DFT results

SevenNet-l3i5 (machine-learned potential) predicts that ordered Si0.5Ge0.5O2 (P63mc, No. 186) (remark: doubtful: the cell and its end members may not have kept one structure) has a formation energy referenced to the P63/mmc phases of SiO2 and GeO2 of 1.649 meV atom⁻¹.